DFT results

formula	symmetry	case	expt.	theory	remark	result
GeS	-	isolated sheet, uniaxial ΔL/L_0 = +0.8% along the in-plane direction orthogonal to a shortest lattice vector	-	PBEsol	-	electron effective mass 0.18 mₑ
CdZnSnO₄	Pmma, no. 51	-	-	SevenNet-l3i5 (machine-learned potential)	-	formation energy from the elements -1.4 eV per atom
AuAg₂Sn₃	Fmm2, no. 42	-	-	MACE-MPA-0 (machine-learned potential)	without LO-TO splitting	highest optical phonon frequency at Γ 150 cm⁻¹
GaAlNSb	P3m1, no. 156	-	-	r2SCAN+rVV10	doubtful	electronic density of states near the Fermi level (within about 0.2 eV) 0.266 states/eV per atom; average v_F 8.344 10⁵ m/s
w-AlN	-	biaxially strained by -1% in the (10-10) plane	unstrained AlN (wurtzite, P63mc): band gap = 6.2 eV (298 K)	GW (G0W0 from PBE)	-	computed band gap 5.7 eV
PtZrTiS₆	-	isolated sheet, biaxial strain ε_∥ = +0.75%	-	PBE	-	computed band gap 1.0 eV
FeCoPdCu	Pmmm, no. 47	(001) biaxial strain, ε_∥ = +3%, ε_⊥ = 0	-	PBEsol	-	computed band gap 0.0 eV
La₂FeAlO₆	P4/mmm, no. 123	-	-	PBEsol	doubtful	formation energy from the elements -2.9 eV per atom
ordered TlGaPSb₀.₅As₀.₅	Pmm2, no. 25	-	-	SevenNet-0 (machine-learned potential)	doubtful: it relaxed to a cell whose proportions differ from the given one's by over 8%	incompressibility 47 GPa
beta-quartz GeO₂	-	-	-	PBE	-	electron effective mass 0.38 mₑ
FeCoCdPb	P4mm, no. 99	-	-	SevenNet-l3i5 (machine-learned potential)	-	formation energy from the elements 0.5 eV per atom
Zn₂CrAs₂O₉	P1, no. 1	-	-	PBE+U	-	V/N 15 Å3/atom